| Formula | Space group | Case | Functional | Remark | W_sep(with H) − W_sep(pure) per H atom for rigid cleavage [eV] | Maximum traction under rigid separation (estimated at the r2SCAN peak-traction opening) [GPa] | Relative change in maximum cleavage stress with respect to the pristine crystal, estimated at the separation where the r²SCAN traction peaks [%] |
|---|---|---|---|---|---|---|---|
| Mo | #229 | brittle cleavage on a (110) plane containing an interstitial hydrogen layer, H areal density 3.56 nm⁻², i.e. 1 per 4 in-plane primitive cells, uncharged cell, interlayer spacing 2.23 Å at the cut | PBEsol on rescaled r²SCAN geometries | not checked against measurements | -1.06 | 37.4 | -7.5 |